Compound  Case  Theory  Remark  Result
a-GaZnO (Ga:Zn = 1:5)  Zn atom (bonded to 4 O; 3.49 Å from the defect) at interstitial H (charge -1; as H on metal; nearest metals Zn at 1.6 Å, Zn at 1.8 Å, Zn at 3.1 Å, Zn at 3.2 Å and Ga at 3.3 Å)  LAK on r2SCAN geometries  such values missed their lab check; a learned potential made the glass; usually not the lowest form at this charge  quadrupole coupling C_Q of ⁶⁷Zn -19.2 MHz
a-InZnO (In:Zn = 1:2)  Zn atom (bonded to 5 O; to 4 O without the defect; 2.63 Å from the defect) at an O vacancy holding two H (charge 0; as two H on metals; the missing O was bonded to 2 In and 2 Zn; nearest metals Zn at 1.9 Å, In at 2.4 Å, Zn at 2.6 Å, In at 2.8 Å and Zn at 3.0 Å)  DFT (r2SCAN)  such values missed their lab check; a learned potential made the glass  quadrupole coupling C_Q of ⁶⁷Zn -24.8 MHz; field-gradient asymmetry η 0.87